Calculated properties

Compound	Symmetry	Case	Method	Calculated gap between filled and empty levels [eV]
Cu2ZnSiS2Se2	C2	point defect Cl(S), 6.25% Cl	AM05	0.000
NiTi2O5	Cmcm	-	AM05	0.048
ordered Mg0.2Hg0.4Zn0.4Te	R3m	point defect Sb(Hg) (site 1 of 2), 1 in 8	vdW-DF3-opt2	0.000
Cu2GaAlTe4	I-42m	Pb substituting for Cu, 1 in 8	SCAN+rVV10	0.000
Bi3SbSeTe5	R3m	point defect I(Se), 1 in 4	rVV10	0.000
RbTl2InBr4	P2/m	point defect Tl(Br)^{×} (next to 1 In, 2 Rb and 3 Tl), 32-atom cell	hybrid DFT (HSE06)	0.153
GdTlS2	R-3m	point defect P(S), 25% P	AM05+U+SOC	0.000
TaNb2P3	Cm	-	r2SCAN+D3(BJ)	0.000
ordered Sn1.5Si2.5Ge3C	P1	point defect V(C)^{×} (next to 4 Si), 32-atom cell	hybrid DFT (HSE06)	0.000
stannite-type Cu2ZnSiTe4	-	point defect Ni(Si), 1 in 4	r2SCAN+rVV10	0.000
Sn6Ge3Si5	Cm	Al substituting for Sn (site 3 of 6), 1 in 18	r2SCAN+D3(BJ)-ATM	0.000
TiPdSi	Pnma	point defect Pt(Pd), 1 in 8	r2SCAN+D3(BJ)	0.000